Calculated properties

hybrid DFT (HSE06) gives an As vacancy with added O near the Al2O3/Ga-terminated GaAs(001) interface (distance into GaAs from interface 1: 1.7 Å (upper cation-terminated (001) face of GaAs, Al2O3 overlayer)) (remark: one site in one model; the defect moves or rebonds away from this site; includes a wider rearrangement of the stack; a lower state of another sort isn't counted; not checked against measurements) a binding energy of O relative to a free O atom (positive if bound), charge state +1 before and after binding of 5.79 eV, a binding energy with respect to free atomic oxygen (positive if favorable) for a Fermi level at the GaAs valence band edge of 5.79 eV and an energy cost of removing the bound O as a free atom with E_F at mid-gap of GaAs of 5.79 eV.
hybrid DFT (HSE06) predicts that an N vacancy plus O close to the interface between Al2O3 and the (0001) face of GaN (0.9 Å deep in GaN, interface 2, N-face (000-1) GaN/Al2O3) (remark: one site in one model; a lower state of another sort isn't counted; not checked against measurements) has a binding energy with respect to free atomic oxygen (positive if favorable) for a Fermi level at the GaN valence band edge of 6.01 eV.